{"compound": "Hf6CN2(11-20) surface", "space_group": "P-31m", "system": "5.6 Å film", "method": "HSE", "computed band gap [eV]": 0.0}
{"compound": "ZrNCl", "system": "carbon incorporated on the nitrogen sublattice (C_N) in a sheet, 1 in 8", "method": "GGA-PBEsol", "remark": "doubtful", "work function [eV]": 6.7}
{"compound": "CsTiSeS2", "space_group": "P-1", "system": "(110) surface, 10.3 Å film", "method": "HSE", "electron affinity [eV]": 3.4}
{"compound": "WTa3C4", "space_group": "C2/m", "method": "rev-vdW-DF2", "computed band gap [eV]": 0.0}
{"compound": "orthorhombic InS", "system": "zinc incorporated on the sulfur sublattice (Zn_S), 1 in 16", "method": "HSE", "remark": "doubtful", "computed gap between filled and empty levels [eV]": 0.000}
{"compound": "Mg3RhIn3", "space_group": "P63/mmc", "system": "Ga substituting for In, 1 in 12", "method": "r²SCAN", "lattice constant a [Å]": 8.627, "lattice constant c [Å]": 4.431, "mean distance from the doped site to its 11 nearest neighbours [Å]": 3.049, "change in volume per atom [%]": -1.334}
{"compound": "AgBa2LiP2(11-20) surface", "space_group": "P-6m2", "system": "11.1 Å film", "method": "HSE", "electron affinity [eV]": 2.4}
{"compound": "IrFeYSi2(100) surface", "space_group": "I-4m2", "system": "4.0 Å film", "method": "GGA-PBEsol", "magnetic moment [μB/atom]": 0.4}
{"compound": "CaAg4P2", "space_group": "P42/mnm", "system": "(001) surface, 6.1 Å film", "method": "HSE", "computed band gap [eV]": 0.0}
{"compound": "MgBaNa2P2O8", "space_group": "P-3", "system": "antimony incorporated on the phosphorus sublattice (Sb_P), 12.5% Sb", "method": "HSE", "computed widest gap near the Fermi level [eV]": 5.641, "computed gap between filled and empty levels [eV]": 5.641}
{"compound": "SnSe2", "space_group": "R-3m", "system": "sheet, 2 layers", "method": "DFT-LDA", "ionization potential [eV]": 6.2}
{"compound": "Mn4C", "space_group": "Pm-3m", "method": "BEEF-vdW", "volume [Å³/atom]": 12}
{"compound": "NiRu2Sc3(110) surface", "space_group": "P4/mmm", "system": "4.5 Å film", "method": "GGA-PBEsol", "density of states within about 0.2 eV of the Fermi level [states/eV per atom]": 0.811}
{"compound": "FePdNi", "space_group": "I4mm", "system": "(100) surface, 5.2 Å film", "method": "PBEsol+DMFT", "computed band gap [eV]": 0.0}
{"compound": "bcc Mo", "system": "sodium on a lattice site (Na_Mo), 1 in 32", "method": "DFT-LDA", "remark": "doubtful", "density of states within about 0.4 eV of the Fermi level [states/eV per atom]": 0.586}
{"compound": "alpha-PbO2-type GeO2", "space_group": "Pbcn", "method": "PBEsol+D3(BJ)", "computed widest gap near the Fermi level [eV]": 1.842, "computed gap between filled and empty levels [eV]": 1.842, "expt.": "GeO2 (amorphous): optical gap 5.6 eV (absorption edge, fused glass)"}
{"compound": "AlInMg6", "space_group": "P4/mmm", "system": "silver incorporated on the magnesium sublattice (Ag_Mg) (next to 2 Al, 2 In and 8 Mg), 8.33% Ag", "method": "r²SCAN", "lattice constant a [Å]": 4.367, "lattice constant c [Å]": 8.771, "mean distance from the doped site to its 12 nearest neighbours [Å]": 3.061, "change in volume per atom [%]": -2.696}
{"compound": "TiLu2MgO6(11-20) surface", "space_group": "R-3", "system": "10.9 Å film", "method": "r²SCAN+rVV10", "ionization potential [eV]": 6.4}
{"compound": "HfZr3Mn4Rh4Ge4", "space_group": "P-43m", "method": "r²SCAN", "formation energy [eV/atom]": -0.4}
{"compound": "KIBr2", "space_group": "R-3m", "method": "N12", "remark": "doubtful: it includes the strain energy of another functional's geometry", "formation energy [eV/atom]": -0.9}
{"compound": "Zr2GaC", "space_group": "R3m", "method": "GGA-PBEsol", "volume [Å³/atom]": 17}
{"compound": "Cd6Se5Te", "space_group": "Pm", "system": "zinc incorporated on the cadmium sublattice (Zn_Cd) (site 5 of 6), 1 in 12", "method": "GGA-PBEsol", "computed widest gap near the Fermi level [eV]": 0.244, "computed gap between filled and empty levels [eV]": 0.244}
{"compound": "Au3Pd12Mo", "space_group": "P4/mmm", "system": "neutral palladium vacancy (V_Pd) (site 5 of 5), 32-atom cell", "method": "r²SCAN", "density of states within about 0.4 eV of the Fermi level [states/eV per atom]": 1.025}
{"compound": "AuPt3", "space_group": "Pm-3m", "method": "GGA-PBEsol", "density of states within about 0.4 eV of the Fermi level [states/eV per atom]": 1.128}
{"compound": "NbVCu2Ge4", "space_group": "P4mm", "system": "neutral H interstitial, 32-atom cell, from the pure elements", "method": "TPSS", "remark": "doubtful: it includes the strain energy of another functional's geometry", "formation energy [eV]": 0.8}
{"compound": "Ti7WCu8", "space_group": "Amm2", "method": "OFR2", "density of states within about 0.4 eV of the Fermi level [states/eV per atom]": 0.630}
{"compound": "MnNaRb2O4", "space_group": "P2_1/m", "system": "nitrogen incorporated on the oxygen sublattice (N_O) (site 1 of 3), 1 in 16", "method": "HSE", "lattice constant a [Å]": 6.015, "lattice constant b [Å]": 6.016, "lattice constant c [Å]": 7.867, "mean distance from the doped site to its nearest neighbour [Å]": 1.569, "change in volume per atom [%]": 0.452}
{"compound": "Ba2BiTaO6", "space_group": "C2/m", "system": "Nb substituting for Bi, 1 in 4", "method": "r²SCAN", "net spin moment of the cell [μB]": 2}
{"compound": "TiPo(10-10) surface", "space_group": "P6_3/mmc", "system": "9.7 Å film", "method": "r²SCAN", "computed band gap [eV]": 0.0}
{"compound": "Hf3Zr3GaBi2", "space_group": "P-62m", "method": "r²SCAN", "formation energy [eV/atom]": -0.5}
{"compound": "Al2Ga4Ag6Se5S7", "space_group": "P1", "method": "SOGGA", "computed band gap [eV]": 1.0}
{"compound": "Zr3O(11-20) surface", "space_group": "P6_322", "system": "11.2 Å film", "method": "HSE", "density of states within about 0.2 eV of the Fermi level [states/eV per atom]": 0.555}